DFT results

Task: estimate the PBEsol result for CoNi$_{2}$ (#164).
Answer: calculated electronic band gap 0.00 eV

Task: estimate the MACE-MPA-0 (machine-learned potential) result for Li2SbOF5 (P31) (+0.8% biaxial strain in the (0001) plane).
Answer: E$_{strained}$ − E$_{unstrained}$ 0.357 meV per atom and direction-averaged in-plane stress σ$_{ip}$ (positive for tension) 0.592 GPa

Q: What does PW91 give for LaYGa$_{2}$O$_{6}$ (#155)?
A: The calculated electronic band gap is 3.49 eV.

Task: estimate the rVV10 result for TaReSe3Te (P3m1).
Answer: volume per atom 23.1 Å^3/atom